Formula & Space group & System & Functional & Remark & Result \\
\hline
trimolybdenum silicide (Mo$_3$Si) & Pm$\bar{3}$n, #223 & Cd hopping between interstitial positions & optB86b-vdW on r²SCAN geometries & not checked against measurements; a lower path may be missing & activation energy for migration in three dimensions 1.99 eV; highest saddle-point energy along the Cd diffusion path relative to bulk Cd 9.87 eV \\
Ti2N & P42/mnm & Zn migration by the vacancy mechanism, on Ti's site, paired with a vacancy of Ti & RPBE on r²SCAN geometries & not checked against measurements; activation energies built on it missed their lab check & migration energy along [001] 2.08 eV; upper-bound activation energy for migration in three dimensions 2.08 eV \\
nickel monosilicide (NiSi) & Pnma, #62 & Sb diffusing by the vacancy mechanism, Si-substitutional, in a pair with V_Si, axes chosen so that c > a > b & RPBE on r²SCAN geometries & not checked against measurements; an upper bound; activation energies built on it missed their lab check & migration energy along [010] 1.39 eV; upper-bound activation energy for migration in three dimensions 1.74 eV; peak energy of the highest impurity–vacancy exchange step, measured from the most strongly bound impurity–vacancy pair 0.72 eV \\